Relaxed structures from a DFT study of these cases:
- the reaction Ca* + F* + C2H6(g) → Ca(C2H5)* + HF(g) at a top Ca atom (originally bonded to 7 F) on CaF2(111)
- the reaction Ca(C2H5)* + F* → Ca vacancy + CaF(C2H5)(g) at a top Ca atom (originally bonded to 7 F) on CaF2(111)
- the reaction Ca* + 2 F* → Ca vacancy + CaF2(g) at a top Ca atom (originally bonded to 7 F) on CaF2(111)
- the reaction Ca* + 2 F* + C2H6(g) → Ca vacancy + CaF(C2H5)(g) + HF(g) at a top Ca atom (originally bonded to 7 F) on CaF2(111)
- the etch reaction CaF2(s) + C2H6(g) → CaF(C2H5)(g) + HF(g) of bulk CaF2 (Fm-3m)
- the reaction Ca* + F* + Zn(C2H5)2(g) → Ca(C2H5)* + ZnF(C2H5)(g) at a top Ca atom (originally bonded to 7 F) on CaF2(111)
- the reaction Ca* + 2 F* + Zn(C2H5)2(g) → Ca vacancy + CaF(C2H5)(g) + ZnF(C2H5)(g) at a top Ca atom (originally bonded to 7 F) on CaF2(111)
- a top Ca atom (originally bonded to 7 F) carrying 1 C2H5 (the surface has 1 F fewer) on CaF2(111)

They can include metastable forms and reference structures, such as a clean host or a free molecule. Learned potentials proposed many of the starting structures, and made any amorphous part.

A slab (2 C, 36 Ca, 71 F and 5 H atoms), relaxed in r2SCAN+rVV10 with the first 24 atoms held:
114
Lattice="13.2681 0 0 6.634 11.4905 0 0 0 27.5" pbc="T T F"
F -0.001 0 6.001
F 6.634 0 6
F 3.317 1.915 6
F 9.951 1.915 6.001
F 6.633 3.83 6
F 13.267 3.83 6.002
F 3.317 5.744 6
F 9.951 5.745 6
F 6.634 7.66 6.001
F 13.268 7.66 6.001
F 9.951 9.575 6.001
F 16.585 9.576 6.001
Ca 2.211 -0.001 6.802
Ca 8.845 0 6.802
Ca 5.528 1.914 6.802
Ca 12.162 1.915 6.802
Ca 2.211 3.83 6.802
Ca 8.845 3.83 6.802
Ca 5.528 5.745 6.802
Ca 12.162 5.745 6.802
Ca 8.845 7.66 6.802
Ca 15.479 7.66 6.802
Ca 5.528 9.575 6.802
Ca 12.162 9.575 6.802
F 4.421 -0.001 7.592
F 11.055 -0.001 7.593
F 1.107 1.913 7.592
F 7.739 1.915 7.591
F 4.423 3.831 7.591
F 11.057 3.829 7.591
F 7.74 5.745 7.591
F 14.374 5.745 7.59
F 4.422 7.66 7.591
F 11.057 7.659 7.593
F 7.74 9.576 7.594
F 14.372 9.575 7.591
F 2.211 -0.001 9.138
F 8.841 -0.001 9.136
F 5.528 1.913 9.132
F 12.165 1.913 9.135
F 2.21 3.829 9.132
F 8.846 3.83 9.134
F 12.164 5.741 9.136
F 5.531 5.75 9.136
F 8.844 7.661 9.135
F 15.478 7.661 9.134
F 5.529 9.575 9.135
F 12.16 9.576 9.134
Ca 4.418 -0.001 9.925
Ca 11.056 -0.001 9.925
Ca 1.107 1.911 9.925
Ca 7.738 1.914 9.923
Ca 4.424 3.833 9.919
Ca 11.058 3.827 9.923
Ca 7.741 5.746 9.923
Ca 14.374 5.744 9.923
Ca 11.056 7.66 9.926
Ca 17.69 7.662 9.923
Ca 7.741 9.577 9.929
Ca 14.37 9.575 9.923
F 6.623 0 10.718
F 3.322 1.923 10.708
F 9.951 1.914 10.71
F 6.634 3.829 10.708
F 13.274 3.821 10.719
F 3.316 5.744 10.707
F 9.953 5.743 10.71
F 6.639 7.669 10.721
F 13.267 7.66 10.71
F 9.95 9.572 10.717
F 16.582 9.576 10.71
F 6.631 11.487 10.717
F 7.738 5.74 12.249
F 17.687 7.656 12.249
F 4.392 0.003 12.263
F 11.052 0.001 12.258
F 1.124 1.891 12.263
F 7.742 1.914 12.252
F 4.428 3.839 12.252
F 11.06 3.824 12.253
F 14.372 5.747 12.252
F 11.06 7.657 12.258
F 7.752 9.595 12.278
F 14.367 9.575 12.253
Ca 6.628 0 13.047
Ca 3.331 1.939 13.04
Ca 9.95 1.912 13.045
Ca 6.64 3.833 13.042
Ca 13.272 3.825 13.046
Ca 9.954 5.737 13.041
Ca 16.585 5.752 13.042
Ca 6.633 7.659 13.048
Ca 13.266 7.658 13.045
Ca 16.576 9.574 13.04
Ca 9.949 9.572 13.058
Ca 6.632 11.487 13.059
F 8.837 -0.001 13.842
F 5.537 1.921 13.832
F 12.164 1.914 13.844
F 8.848 3.827 13.841
F 15.481 3.841 13.832
F 5.53 5.749 13.842
F 12.166 5.738 13.842
F 8.847 7.633 13.829
F 15.476 7.661 13.841
F 12.161 9.577 13.843
F 18.772 9.562 13.828
C 2.249 0.063 14.613
H 3.319 0.163 14.894
H 1.838 1.054 14.9
H 8.673 9.53 15.484
H 7.191 10.433 15.496
C 8.277 10.546 15.613
H 8.439 10.801 16.667

A slab (2 C, 36 Ca, 71 F and 5 H atoms), relaxed in r2SCAN+rVV10 with the first 24 atoms held:
114
Lattice="13.2681 0 0 6.634 11.4905 0 0 0 27.5" pbc="T T F"
F -0.001 0 6.001
F 6.634 0 6
F 3.317 1.915 6
F 9.951 1.915 6.001
F 6.633 3.83 6
F 13.267 3.83 6.002
F 3.317 5.744 6
F 9.951 5.745 6
F 6.634 7.66 6.001
F 13.268 7.66 6.001
F 9.951 9.575 6.001
F 16.585 9.576 6.001
Ca 2.211 -0.001 6.802
Ca 8.845 0 6.802
Ca 5.528 1.914 6.802
Ca 12.162 1.915 6.802
Ca 2.211 3.83 6.802
Ca 8.845 3.83 6.802
Ca 5.528 5.745 6.802
Ca 12.162 5.745 6.802
Ca 8.845 7.66 6.802
Ca 15.479 7.66 6.802
Ca 5.528 9.575 6.802
Ca 12.162 9.575 6.802
F 4.42 0 7.595
F 11.053 0 7.592
F 1.108 1.913 7.595
F 7.739 1.915 7.59
F 4.423 3.831 7.594
F 11.056 3.83 7.59
F 7.74 5.745 7.59
F 14.374 5.744 7.59
F 4.422 7.66 7.59
F 11.058 7.657 7.591
F 7.741 9.577 7.593
F 14.373 9.575 7.59
F 2.212 0 9.14
F 8.835 0 9.137
F 5.526 1.913 9.135
F 12.165 1.916 9.133
F 2.211 3.827 9.135
F 8.844 3.83 9.133
F 12.167 5.737 9.136
F 5.531 5.75 9.137
F 8.845 7.662 9.133
F 15.48 7.659 9.133
F 5.53 9.575 9.133
F 12.161 9.578 9.133
Ca 4.416 0.003 9.932
Ca 11.052 0 9.919
Ca 1.111 1.911 9.931
Ca 7.736 1.916 9.922
Ca 4.422 3.829 9.928
Ca 11.058 3.827 9.921
Ca 7.74 5.748 9.922
Ca 14.376 5.743 9.922
Ca 4.424 7.662 9.923
Ca 11.059 7.656 9.919
Ca 7.742 9.579 9.926
Ca 14.37 9.574 9.922
F 6.614 -0.001 10.724
F 13.259 0.002 10.707
F 3.319 1.919 10.723
F 9.952 1.915 10.704
F 6.632 3.831 10.709
F 13.277 3.813 10.724
F 3.319 5.744 10.709
F 9.952 5.744 10.706
F 6.642 7.675 10.722
F 13.268 7.661 10.705
F 9.957 9.568 10.708
F 16.583 9.575 10.706
F 7.748 1.915 12.244
F 11.055 3.83 12.249
F 7.741 5.746 12.248
F 14.37 5.751 12.245
F 4.422 7.661 12.249
F 14.374 9.574 12.249
F 4.373 0.001 12.29
F 11.04 0.001 12.25
F 1.131 1.874 12.288
F 4.423 3.833 12.265
F 11.066 7.647 12.251
F 7.762 9.614 12.272
Ca 13.238 -0.001 13.041
Ca 9.944 1.916 13.041
Ca 6.64 3.836 13.04
Ca 13.267 3.828 13.046
Ca 9.953 5.738 13.041
Ca 16.587 5.753 13.041
Ca 6.638 7.667 13.05
Ca 13.272 7.655 13.042
Ca 9.965 9.549 13.042
Ca 16.578 9.573 13.041
Ca 13.267 11.489 13.046
Ca 3.323 1.925 13.082
F 5.565 1.922 13.823
F 12.151 1.922 13.832
F 8.846 3.83 13.84
F 15.467 3.862 13.827
F 12.165 5.738 13.842
F 5.534 5.755 13.839
F 8.847 7.645 13.828
F 15.479 7.661 13.841
F 12.173 9.57 13.833
F 18.782 9.569 13.827
F 15.471 11.489 13.842
C 8.792 11.405 14.747
H 9.194 10.447 15.136
H 7.757 11.324 15.141
H 3.899 1.08 15.455
H 2.384 1.992 15.471
C 2.818 0.996 15.634
H 2.722 0.82 16.712

A slab (2 C, 36 Ca, 71 F and 5 H atoms), relaxed in r2SCAN+rVV10 with the first 24 atoms held:
114
Lattice="13.2681 0 0 6.634 11.4905 0 0 0 27.5" pbc="T T F"
F -0.001 0 6.001
F 6.634 0 6
F 3.317 1.915 6
F 9.951 1.915 6.001
F 6.633 3.83 6
F 13.267 3.83 6.002
F 3.317 5.744 6
F 9.951 5.745 6
F 6.634 7.66 6.001
F 13.268 7.66 6.001
F 9.951 9.575 6.001
F 16.585 9.576 6.001
Ca 2.211 -0.001 6.802
Ca 8.845 0 6.802
Ca 5.528 1.914 6.802
Ca 12.162 1.915 6.802
Ca 2.211 3.83 6.802
Ca 8.845 3.83 6.802
Ca 5.528 5.745 6.802
Ca 12.162 5.745 6.802
Ca 8.845 7.66 6.802
Ca 15.479 7.66 6.802
Ca 5.528 9.575 6.802
Ca 12.162 9.575 6.802
F 11.056 0 7.591
F 1.106 1.914 7.59
F 7.741 1.918 7.591
F 4.423 3.83 7.59
F 11.056 3.83 7.59
F 7.74 5.745 7.59
F 14.375 5.742 7.591
F 4.421 7.66 7.59
F 11.057 7.662 7.595
F 7.738 9.575 7.594
F 14.371 9.575 7.593
F 11.057 11.488 7.595
F 5.526 1.912 9.133
F 12.163 1.914 9.133
F 2.215 3.821 9.136
F 8.849 3.838 9.137
F 5.528 5.746 9.133
F 12.16 5.747 9.133
F 8.847 7.66 9.135
F 15.478 7.661 9.133
F 12.161 9.575 9.14
F 18.79 9.575 9.137
F 8.847 11.489 9.135
F 15.478 11.489 9.133
Ca 11.054 -0.001 9.922
Ca 1.106 1.911 9.922
Ca 7.741 1.919 9.92
Ca 4.425 3.827 9.921
Ca 11.059 3.833 9.921
Ca 7.74 5.748 9.922
Ca 14.375 5.741 9.919
Ca 11.057 7.667 9.931
Ca 17.687 7.66 9.922
Ca 7.74 9.575 9.928
Ca 14.368 9.575 9.926
Ca 11.057 11.483 9.931
F 6.636 0.008 10.708
F 3.326 1.898 10.724
F 9.951 1.916 10.706
F 6.632 3.829 10.704
F 13.267 3.83 10.705
F 3.317 5.744 10.706
F 9.961 5.762 10.725
F 6.633 7.662 10.709
F 13.27 7.651 10.708
F 9.945 9.575 10.722
F 16.568 9.575 10.722
F 6.633 11.488 10.709
F 11.055 0 12.248
F 14.369 1.921 12.245
F 4.423 3.831 12.249
F 11.057 3.828 12.249
F 7.735 5.738 12.245
F 4.421 7.659 12.248
F 7.746 1.929 12.25
F 14.38 5.731 12.25
F 11.079 7.704 12.29
F 7.736 9.575 12.264
F 14.329 9.574 12.272
F 11.079 11.447 12.289
Ca 6.648 0.024 13.042
Ca 13.259 0.001 13.04
Ca 3.318 1.915 13.046
Ca 9.955 1.92 13.041
Ca 6.635 3.836 13.042
Ca 13.269 3.823 13.042
Ca 3.321 5.74 13.041
Ca 9.952 5.745 13.046
Ca 13.284 7.635 13.042
Ca 6.625 7.658 13.04
Ca 16.576 9.575 13.049
Ca 9.938 9.575 13.082
F 2.187 0.028 13.825
F 8.857 0.008 13.828
F 5.527 1.927 13.832
F 12.161 1.915 13.84
F 2.215 3.824 13.842
F 8.849 3.836 13.842
F 5.527 5.744 13.84
F 12.161 5.732 13.832
F 8.821 7.631 13.824
F 15.491 7.65 13.828
F 18.784 9.575 13.839
C 12.26 9.577 14.749
H 12.87 8.737 15.14
H 12.865 10.42 15.142
H 10.363 8.688 15.459
H 10.361 10.457 15.464
C 10.992 9.573 15.634
H 11.19 9.57 16.711

A slab (2 C, 36 Ca, 71 F and 5 H atoms), relaxed in r2SCAN+rVV10 with the first 24 atoms held:
114
Lattice="13.2681 0 0 6.634 11.4905 0 0 0 27.5" pbc="T T F"
F -0.001 0 6.001
F 6.634 0 6
F 3.317 1.915 6
F 9.951 1.915 6.001
F 6.633 3.83 6
F 13.267 3.83 6.002
F 3.317 5.744 6
F 9.951 5.745 6
F 6.634 7.66 6.001
F 13.268 7.66 6.001
F 9.951 9.575 6.001
F 16.585 9.576 6.001
Ca 2.211 -0.001 6.802
Ca 8.845 0 6.802
Ca 5.528 1.914 6.802
Ca 12.162 1.915 6.802
Ca 2.211 3.83 6.802
Ca 8.845 3.83 6.802
Ca 5.528 5.745 6.802
Ca 12.162 5.745 6.802
Ca 8.845 7.66 6.802
Ca 15.479 7.66 6.802
Ca 5.528 9.575 6.802
Ca 12.162 9.575 6.802
F 11.056 -0.001 7.591
F 1.106 1.914 7.59
F 7.74 1.917 7.591
F 4.423 3.83 7.59
F 11.056 3.83 7.59
F 7.74 5.746 7.59
F 14.375 5.742 7.591
F 4.422 7.66 7.59
F 11.057 7.662 7.594
F 7.738 9.575 7.594
F 14.371 9.575 7.593
F 11.057 11.488 7.595
F 2.213 -0.001 9.135
F 5.526 1.912 9.133
F 12.162 1.913 9.133
F 2.216 3.821 9.136
F 8.849 3.838 9.136
F 5.529 5.745 9.133
F 12.16 5.748 9.132
F 8.848 7.661 9.135
F 15.478 7.661 9.133
F 12.161 9.575 9.14
F 18.79 9.575 9.138
F 15.477 11.489 9.133
Ca 11.053 -0.001 9.922
Ca 1.106 1.912 9.922
Ca 7.741 1.919 9.919
Ca 4.425 3.827 9.922
Ca 11.058 3.833 9.921
Ca 7.74 5.748 9.923
Ca 14.375 5.741 9.919
Ca 11.057 7.667 9.931
Ca 17.688 7.66 9.923
Ca 7.741 9.575 9.928
Ca 14.368 9.575 9.926
Ca 11.057 11.483 9.932
F 6.636 0.008 10.709
F 3.327 1.898 10.724
F 9.95 1.916 10.706
F 6.633 3.83 10.706
F 13.266 3.831 10.703
F 3.318 5.743 10.706
F 9.959 5.76 10.723
F 6.633 7.661 10.709
F 13.271 7.652 10.707
F 9.946 9.576 10.723
F 16.567 9.574 10.723
F 6.633 11.488 10.709
F 11.054 0 12.248
F 14.368 1.923 12.243
F 4.423 3.83 12.249
F 11.056 3.829 12.248
F 7.736 5.74 12.247
F 14.381 5.729 12.249
F 4.422 7.66 12.249
F 7.745 1.929 12.251
F 11.078 7.7 12.284
F 7.735 9.574 12.264
F 14.326 9.576 12.275
F 11.082 11.446 12.292
Ca 6.65 0.027 13.042
Ca 13.258 0.002 13.039
Ca 3.317 1.915 13.045
Ca 9.956 1.921 13.041
Ca 6.636 3.837 13.043
Ca 13.269 3.823 13.041
Ca 3.321 5.74 13.041
Ca 9.952 5.746 13.047
Ca 13.282 7.633 13.04
Ca 6.626 7.659 13.041
Ca 16.577 9.575 13.049
Ca 9.941 9.574 13.083
F 2.185 0.03 13.82
F 8.857 0.009 13.829
F 5.527 1.926 13.836
F 12.16 1.915 13.84
F 2.215 3.824 13.842
F 8.849 3.836 13.842
F 5.527 5.744 13.841
F 12.161 5.731 13.832
F 8.826 7.635 13.831
F 15.491 7.651 13.827
F 18.784 9.575 13.839
C 12.254 9.557 14.745
H 12.792 8.671 15.142
H 12.933 10.35 15.124
H 10.423 10.581 15.444
H 10.31 8.817 15.494
C 10.996 9.664 15.638
H 11.203 9.676 16.714

A molecule (2 C, 1 Ca, 1 F and 5 H atoms), relaxed in r2SCAN+rVV10:
9
pbc="F F F"
Ca -0.553 1.208 -1.239
F -0.82 2.106 -2.982
C 0.564 -0.636 -0.291
C -0.121 -0.197 1.015
H 1.648 -0.651 -0.142
H 0.27 -1.665 -0.525
H 0.175 0.823 1.325
H 0.063 -0.809 1.908
H -1.226 -0.18 0.93
